## La2Ir4RhGe3 in C222, orthorhombic, Pt substituting for Ir (Pt_Ir) (site 1 of 3), 1/12 substitution
r2SCAN meta-GGA results
DOS near E_F (about ±0.4 eV): 0.565 states/eV per atom

## Co2PtTe4 in Fd-3m
OFR2 results
DOS near E_F (about ±0.4 eV): 0.453 states/eV per atom

## AgSO4 in P-1, triclinic, neutral native O interstitial (O_i), simulation box of 36 atoms
r2SCAN meta-GGA results
DOS near E_F (about ±0.4 eV): 0.301 states/eV per atom

## Ba2Cu6P3 in P-62m, hexagonal, La substituting for Ba (La_Ba), 1/6 substitution
GGA-PBEsol results
DOS near E_F (about ±0.4 eV): 0.270 states/eV per atom

## MgIn7 in Fm-3m
GGA-PBEsol results
remark: doubtful
DOS near E_F (about ±0.4 eV): 0.513 states/eV per atom

## Pt5Al in Cmmm, Co substituting for Pt (site 1 of 3), 1 in 30
GGA-PBEsol results
DOS near E_F (about ±0.4 eV): 0.725 states/eV per atom
near-E_F spin polarization: -6.17 %
total magnetic moment per cell: 2.604 Bohr magnetons
max. atomic spin moment m_s: 1.752 Bohr magnetons

## Co7Pd in P-6m2, hexagonal, neutral vacant Co site (Va_Co) (site 3 of 3), simulation box of 24 atoms
r2SCAN+rVV10 results
DOS near E_F (about ±0.4 eV): 0.794 states/eV per atom
near-E_F spin polarization: -68.10 %
total magnetic moment per cell: 38.16 Bohr magnetons
max. atomic spin moment m_s: 2.022 Bohr magnetons

## Ca3Ni4Si4 in I-43m, neutral Ni-on-Si antisite, 33-atom cell
r2SCAN meta-GGA results
remark: doubtful: the average over energy may be far from the value at the Fermi level itself, and can even change the other way
DOS near E_F (about ±0.4 eV): 0.569 states/eV per atom

## LaPtSb in P63mc, hexagonal
HSEsol results
DOS near E_F (about ±0.4 eV): 0.255 states/eV per atom

## Au4AgCu2Sn5 in P3m1
HSE06 hybrid DFT results
DOS near E_F (about ±0.4 eV): 0.323 states/eV per atom

## In8Te3Se2S3 in Cm, monoclinic
HSE12s results
DOS near E_F (about ±0.4 eV): 0.327 states/eV per atom

## SnSbAs2 in R3m, rhombohedral, Pb substituting for Sb (Pb_Sb), 1/7 substitution
DFT-LDA results
DOS near E_F (about ±0.4 eV): 0.404 states/eV per atom

## TiNi2Al in Fm-3m, cubic, Fe substituting for Al (Fe_Al), 1/8 substitution
GGA-PBEsol results
DOS near E_F (about ±0.4 eV): 0.852 states/eV per atom
near-E_F spin polarization: -11.51 %
total magnetic moment per cell: 1.536 Bohr magnetons
max. atomic spin moment m_s: 2.009 Bohr magnetons

## Au13Cu3 in Amm2, neutral Cu-on-Au antisite (site 1 of 7), 32-atom cell
GGA-PBEsol results
DOS near E_F (about ±0.4 eV): 0.279 states/eV per atom

## Sc3P2Bi in P63/mmc, hexagonal, Ti substituting for Sc (Ti_Sc) (3-fold site), 1/18 substitution
GGA-PBEsol results
DOS near E_F (about ±0.4 eV): 0.433 states/eV per atom

## Sr3PtIn3Sn2 in P31m, neutral Sn-on-In antisite, 27-atom cell
r2SCAN+rVV10 results
DOS near E_F (about ±0.4 eV): 0.327 states/eV per atom

## Zr2MoB6 in P6/mmm, hexagonal, Sc substituting for Zr (Sc_Zr), 1/12 substitution
HSE06 hybrid DFT results
DOS near E_F (about ±0.4 eV): 0.282 states/eV per atom

## ScNiP in Pnma, orthorhombic
OFR2 results
DOS near E_F (about ±0.4 eV): 0.258 states/eV per atom

## Ir2CoAl3 in P4/mmm, tetragonal, neutral vacant Co site (Va_Co), simulation box of 24 atoms
r2SCAN meta-GGA results
DOS near E_F (about ±0.4 eV): 0.223 states/eV per atom
near-E_F spin polarization: 0.72 %
total magnetic moment per cell: 1.526 Bohr magnetons
max. atomic spin moment m_s: 0.859 Bohr magnetons

## Ta3Nb2 in I4/mmm
GGA-PBEsol results
DOS near E_F (about ±0.4 eV): 1.357 states/eV per atom

## V4GaC3 in P63/mmc, hexagonal
r2SCAN meta-GGA results
DOS near E_F (about ±0.4 eV): 0.411 states/eV per atom

## YbAu4 in C2/m, Cd substituting for Au, 1 in 24
HSE12 results
DOS near E_F (about ±0.4 eV): 0.263 states/eV per atom

## TiRu3O8 in P2/m, monoclinic
mBEEF results
DOS near E_F (about ±0.4 eV): 0.549 states/eV per atom

## La5As4Bi in R-3m, rhombohedral, neutral vacant La site (Va_La) (site 2 of 3), simulation box of 40 atoms
SOGGA results
DOS near E_F (about ±0.4 eV): 0.382 states/eV per atom